First-principles data

* trigonal yttrium oxyfluoride, potassium on the yttrium site (K_Y): DD-RSH-CAM (remark: this charge state isn't settled) distance from the K atom to its nearest neighbour, F (charge +1) 2.34 Å, displacement of the K atom from the lattice site (charge +1) 0.53 Å, distance from the K atom to its nearest neighbour, F (charge -1) 2.45 Å, displacement of the K atom from the lattice site (charge -1) 0.21 Å, distance from the K atom to its nearest neighbour, F (charge -2) 2.50 Å, displacement of the K atom from the lattice site (charge -2) 0.16 Å